Crystal; Case; Functional; Remark; Result
gaseous AlMeF2; name: difluoro(methyl)aluminium; binary-encounter-Bethe (BEB) theory on G0W0 levels//ωB97X-D3(BJ); not checked against measurements; "electron-impact ionization rate coefficient (Maxwellian electrons, kT = 2 eV) 5e-17 m³/s; electron-impact ionization rate coefficient (Maxwellian electrons, kT = 3 eV) 6.5e-16 m³/s; electron-impact ionization rate coefficient (Maxwellian electrons, kT = 5 eV) 6e-15 m³/s; electron-impact ionization rate coefficient (Maxwellian electrons, kT = 10 eV) 4.1e-14 m³/s"
gaseous TeO2; name: tellurium dioxide; binary-encounter-Bethe (BEB) theory on Hartree-Fock orbitals with an ωB97M-V threshold; not checked against measurements; "electron-impact ionization rate coefficient (Maxwellian electrons, kT = 2 eV) 9.1e-17 m³/s; electron-impact ionization rate coefficient (Maxwellian electrons, kT = 3 eV) 9.2e-16 m³/s"
gaseous Mo(C2H4); name: (ethylene)molybdenum; binary-encounter-Bethe (BEB) theory on G0W0 levels//ωB97X-D3(BJ); not checked against measurements; "electron-impact ionization rate coefficient (Maxwellian electrons, kT = 2 eV) 1.8e-15 m³/s; electron-impact ionization rate coefficient (Maxwellian electrons, kT = 3 eV) 8.9e-15 m³/s; electron-impact ionization rate coefficient (Maxwellian electrons, kT = 5 eV) 3.8e-14 m³/s; electron-impact ionization rate coefficient (Maxwellian electrons, kT = 10 eV) 1.4e-13 m³/s"
gaseous Ge(OH)(hfac); name: (hexafluoroacetylacetonato)(hydroxo)germanium; binary-encounter-Bethe (BEB) theory on G0W0 levels//ωB97X-D3(BJ); not checked against measurements; "electron-impact ionization rate coefficient (Maxwellian electrons, kT = 2 eV) 2.6e-16 m³/s; electron-impact ionization rate coefficient (Maxwellian electrons, kT = 3 eV) 2.4e-15 m³/s; electron-impact ionization rate coefficient (Maxwellian electrons, kT = 5 eV) 1.9e-14 m³/s; electron-impact ionization rate coefficient (Maxwellian electrons, kT = 10 eV) 1.2e-13 m³/s"